Zr$_2$AuAl$_2$(100) surface (P4/mbm), 19.7 Å thin film by r2SCAN+SOC (remark: doubtful: it includes the strain energy of another functional's geometry) => surface energy 1.91 J/m2
Co$_2$Pt$_2$Ni$_3$ (Cm) by r2SCAN => density of states within about 0.4 eV of the Fermi level 1.001 states/eV per atom, spin polarisation near the Fermi level -68.32 %, largest spin moment on one atom 1.976 μB
Sc$_5$Cu$_4$Al, slab model of the (101) surface, ~13 Å slab cut parallel to the {510} planes of the cubic parent structure by r2SCAN => density of states within about 0.2 eV of the Fermi level 0.668 states/eV per atom
HfPo (P6$_3$/mmc) by optB88-vdW => density of states within about 0.4 eV of the Fermi level 0.475 states/eV per atom
Cu3Au-type MgPt$_3$ by OFR2 => density of states within about 0.4 eV of the Fermi level 0.764 states/eV per atom
CaMg$_5$Pt$_6$(010) surface (Cmmm), 6.4 Å thin film by HSE06 => theoretical band gap 0.00 eV
YbPd$_2$Pt (P4/mmm) by PET-OMat-S (machine-learned potential) => volume 17.0 Å³/atom
LiMgPdSn(110) surface (F$\bar{4}$3m), 6.8 Å thin film by r2SCAN+rVV10 => work function 3.98 eV
Sc$_3$PdGa$_2$, slab model of the (101) surface, ~9 Å slab cut parallel to the {310} planes of the cubic parent structure by vdW-DF-cx => work function 3.11 eV
Cu$_2$CdSnS$_3$Se (Cm), neutral $\mathrm{Sn_{S}}$ (site 1 of 2), 32-atom supercell, elemental reference states by PBEsol => defect formation energy 2.31 eV
Rh3In3Ga (R-3m) by r2SCAN => lattice constant a 8.784 Å, lattice constant c 5.538 Å
HfTa4Si3 (I4/mcm) by HSE06 => theoretical band gap 0.00 eV
La$_2$SiO$_5$ (P2$_1$/c), $\mathrm{Ca_{La}}$ (8-fold site), site fraction 1/8 by BLYP => net spin moment of the cell 1 μB, largest spin moment on one atom 0.623 μB
TaRuSi(010) surface (Pnma), 3.8 Å thin film by BEEF-vdW (remark: doubtful: it includes the strain energy of another functional's geometry) => surface energy 2.63 J/m2
YCuIn(10$\bar{1}$0) surface (P$\bar{6}$2m), 19.3 Å thin film by r2SCAN => work function 3.35 eV
Ca$_2$PtAu(110) surface (P4/mmm), 7.4 Å thin film by PBEsol => surface energy 0.79 J/m2
ZrTiSe2S2 (P2/m) by LDA (remark: doubtful: it includes the strain energy of another functional's geometry) => energy of formation -1.38 eV/atom
In$_2$AlAs$_3$ (Pm), $\mathrm{Fe_{Al}}$ (site 1 of 2), site fraction 1/4 by HSE06 => theoretical widest gap near the Fermi level 0.617 eV, theoretical gap between filled and empty levels 0.617 eV, net spin moment of the cell 5 μB, largest spin moment on one atom 3.842 μB
Ag$_5$Se (P$\bar{6}$2m) by AM05 => density of states within about 0.2 eV of the Fermi level 0.154 states/eV per atom
Al$_2$Si$_2$P$_3$Br$_3$ (P31m), free-standing 2D crystal, 2 monolayers by rev-vdW-DF2 => cleavage energy 0.26 J/m2
K$_2$HgTe$_2$(010) surface (C2/m), 7.0 Å thin film by LDA => ionization energy 5.02 eV
Cd$_3$Zn$_3$S$_2$Se$_4$ (Pm) by HSE06 => theoretical widest gap near the Fermi level 1.771 eV, theoretical gap between filled and empty levels 1.771 eV
Pb4CdS5 (I4/m) by PBEsol => elastic Debye temperature 221.7 K
Ca$_3$InN$_3$(0001) surface (P6$_3$/m), 5.0 Å thin film by HISS+SOC => electron affinity 2.35 eV
rock-salt ZrC (Fm-3m), Mo substituting for Zr, 1 in 16 by HSE06 (remark: doubtful: it includes the strain energy of another functional's geometry) => substitution energy 2.15 eV
ScBr$_2$I (C2/m) by rVV10 (remark: without LO-TO splitting) => top optical phonon 271 cm-1
Pt$_7$Sn (Fm$\bar{3}$m), neutral $\mathrm{Pt_{Sn}}$, Pt-rich environment, 32 atoms per supercell by BEEF-vdW (remark: doubtful: it includes the strain energy of another functional's geometry) => defect formation energy 0.11 eV
MgSnCoF$_6$(11$\bar{2}$0) surface (P312), 8.0 Å thin film by HISS => theoretical band gap 5.56 eV
MgPb$_6$S$_7$ (C2/m) by LDA (remark: doubtful: it includes the strain energy of another functional's geometry) => energy of formation -0.69 eV/atom
Co$_3$Ga$_2$ (P4/mmm) by PBEsol => density of states within about 0.2 eV of the Fermi level 0.736 states/eV per atom, spin polarisation near the Fermi level -27.61 %, shear modulus (Hill average) 78.76 GPa, Young's modulus (Hill average) 209.2 GPa, elastic constant C11 261.8 GPa, elastic constant C12 163.2 GPa
Sc$_5$Co$_4$Sn(110) surface (P4/mmm), 6.5 Å thin film by HSE12s => density of states within about 0.2 eV of the Fermi level 0.490 states/eV per atom
SbVO$_4$ (I4$_1$/a) by r2SCAN => hole mass (harmonic mean over directions) 0.865 m_e